When MnIn14GeTe8Se16 (P1) is calculated with r2SCAN+rVV10 (remark: the magnetic order is undecided), the magnetic moment is 0.12 μB/atom. We ran r2SCAN+U on Ni15MnO16 (P-1) and found that its magnetic moment is 0.00 μB/atom. We ran r²SCAN on Ba18Bi11O44(PO4) (P1) and found that its magnetic moment is 0.00 μB/atom. We ran r²SCAN on Hf4Ta2TlPbB8 (Pmm2) and found that its magnetic moment is 0.00 μB/atom. When AgAsO2F2 (Cmmm) is calculated with r²SCAN, the magnetic moment is 0.00 μB/atom. We ran r²SCAN on Y2Tc3Ga (P63/mmc) and found that its magnetic moment is 0.00 μB/atom. We ran r2SCAN+rVV10 on KHf20HTe8 (P1) and found that its magnetic moment is 0.00 μB/atom. When Mg15GaSi15BAs32 (P1) is calculated with r2SCANh, the magnetic moment is 0.00 μB/atom. We ran PBEsol on molybdenum monocarbide (Immm) and found that its magnetic moment is 0.00 μB/atom. When lanthanum arsenate (I41/amd) is calculated with HSE06, the magnetic moment is 0.00 μB/atom. We ran r²SCAN on Rh3Al2S (I4/mmm) and found that its magnetic moment is 0.00 μB/atom. We ran r2SCAN+rVV10 on CsNi4Ge3 (P4/mmm) and found that its magnetic moment is 0.00 μB/atom.